First-principles data

- Si(100)-(2×1):F with one F on each dimer atom, etch step (*Si)SiF3 + H(g) → *Si• + SiHF3(g) (H• breaking the last Si-Si back bond; once the site has reacted with 2 F2), 1.18 nm² surface cell: RPBE//r2SCAN+rVV10 (remark: not checked against measurements) adsorption energy before reaction (negative if bound) 0.05 eV, reaction energy (from the separated reactants to the separated products) -2.62 eV, reaction energy (from the separated reactants to the adsorbed products, before desorption) -2.36 eV, desorption energy of the gaseous product -0.26 eV